Computed values

formula & symmetry & case & theory & remark & result \\
\hline
HfMgSc & - & (100)-oriented film, approx. thickness 8 Å, Zn instead of the outermost Mg & DFT (PBEsol) & - & avg. NN distance r$_{NN}$ 2.898 Å; vertical distance between the top and bottom atoms 6.423 Å; shortest interatomic distance between a substituted site and the remainder of the film 2.821 Å \\
IrMg$_{2}$Si$_{2}$ & P4/mbm & - & DFT (PBEsol) & doubtful: the cell is unstable against strain in DFT & elastic stiffness constant C$_{11}$ 188.0 GPa; elastic stiffness constant C$_{12}$ 220.0 GPa; elastic stiffness constant C$_{13}$ 39.21 GPa; elastic stiffness constant C$_{33}$ 183.4 GPa; elastic stiffness constant C$_{44}$ 26.25 GPa \\
RuRh4 & R-3m & (10-11) surface, 6.9 Å film & r2SCAN meta-GGA & - & work function Φ 4.75 eV \\
Au$_{2}$Si$_{2}$Tb & I4/mmm & - & DFT (PBEsol) & - & magnetic moment per atom 1.16 μB/atom \\
Al$_{6}$OsReU$_{4}$(10$\bar{1}$0) surface & P$\bar{3}$m1 & d$_{slab}$ = 4.5 Å & rVV10 & - & density of states N(E) averaged over approximately E$_{F}$ ± 0.2 eV 1.487 states/eV per atom; electron spin polarization in an energy window around E$_{F}$ 30.85 %; maximum local spin moment 1.043 μB \\
Al$_{4}$AuPd(101) surface & P4/mmm & d$_{slab}$ = 3.4 Å & r2SCAN meta-GGA & - & surface energy 1.04 J m-2 \\
AuInNiPd & Pmmm & neutral Au vacancy defect, 32-atom host supercell, chemical potentials taken from the elemental phases & MS1 & doubtful: it includes the strain energy of another functional's geometry & formation enthalpy 1.69 eV \\
CIrV$_{2}$(11$\bar{2}$0) surface & R3m & d$_{slab}$ = 4.2 Å & r2SCAN meta-GGA & - & density of states N(E) averaged over approximately E$_{F}$ ± 0.2 eV 1.125 states/eV per atom \\
ordered In$_{0.4}$Ga$_{0.4}$Al$_{0.2}$N & Cm & As substituting for N (next to 2 Ga and 2 In), 1-in-25 replacement & rev-vdW-DF2 & doubtful: it includes the strain energy of another functional's geometry & energy of substitution 2.57 eV \\
Ca$_{2}$O$_{8}$SeW & P2/c & - & HSE12s & - & calculated bandgap energy 5.89 eV \\
O$_{4}$TiV(001) surface & Pmma & d$_{slab}$ = 9.4 Å & BEEF-vdW & - & density of states N(E) averaged over approximately E$_{F}$ ± 0.2 eV 0.402 states/eV per atom; electron spin polarization in an energy window around E$_{F}$ 98.70 %; maximum local spin moment 1.043 μB \\
W2NbTiN4 & Amm2, #38 & neutral N self-interstitial (N_i), 24-atom supercell & WC & - & density of states N(E) averaged over approximately E$_{F}$ ± 0.4 eV 0.239 states/eV per atom \\
Ni4CuAl5 & P4/mmm & (101) surface, 8.5 Å film & optB88-vdW & - & density of states N(E) averaged over approximately E$_{F}$ ± 0.2 eV 0.469 states/eV per atom \\
FrPbSb & C2/m & - & r2SCAN+SOC & doubtful: it includes the strain energy of another functional's geometry & ΔH$_{f}$ -0.43 eV atom⁻¹ \\
NaNiO2 & Pmmn & (010) surface, 6.8 Å film & PET-OMat-S (machine-learned potential) & - & surface energy 0.35 J m-2 \\
BaNbRhAs2 & I-4m2 & - & MS1 & - & calculated bandgap energy 0.00 eV \\
AuK$_{5}$O$_{2}$Pt & P4/mmm & S substituting for O, 25% S-doped & r2SCAN meta-GGA & - & a-axis lattice constant 5.468 Å; c lattice constant 9.419 Å; mean dopant–nearest-neighbour distance 2.287 Å; change in average atomic volume 10.83 % \\
Y2HfO5 & C2/c & Ta substituting for Hf, 1 in 4 & r2SCAN meta-GGA & - & a-axis lattice constant 11.80 Å; lattice parameter b 5.454 Å; c lattice constant 7.631 Å; average nearest-neighbor distance at the 6-coordinate dopant site 2.065 Å; change in average atomic volume -0.682 % \\
S$_{4}$SnW & - & Al substituting for Sn in a sheet, 1-in-6 replacement & r2SCAN meta-GGA & doubtful: the cells may differ in a second way, such as a distortion that only some of them made, so their differences needn't come from the stated change & energy of substitution -1.56 eV \\
B2 CoSi & - & Fe substituting for Si, 1-in-16 replacement & HSE06 hybrid DFT & - & density of states N(E) averaged over approximately E$_{F}$ ± 0.4 eV 0.091 states/eV per atom; electron spin polarization in an energy window around E$_{F}$ 64.60 %; total magnetization of the cell 19.59 μB; maximum local spin moment 3.327 μB \\
ordered Sn$_{0.8}$Ge$_{0.2}$Te(11$\bar{2}$0) surface & R$\bar{3}$m & d$_{slab}$ = 6.6 Å & DFT-LDA & doubtful: it includes the strain energy of another functional's geometry & surface energy 0.53 J m-2 \\
AtTl & Fm$\bar{3}$m & neutral Tl-on-At antisite defect, supercell of 32 atoms & r2SCAN meta-GGA & doubtful: the cell's symmetry or starting geometry may have kept it from a lower structure & calculated maximum bandgap in the neighbourhood of the Fermi energy 1.181 eV; calculated highest occupied to lowest unoccupied eigenvalue gap 0.000 eV \\
HfInPd & P31m & - & r2SCAN meta-GGA & - & a-axis lattice constant 7.495 Å; c lattice constant 3.523 Å \\
pyrite-type O$_{2}$Pb & - & Cu substituting for Pb, 1-in-8 replacement & r2SCAN+rVV10 & - & total magnetization of the cell 0.969 μB; maximum local spin moment 0.578 μB \\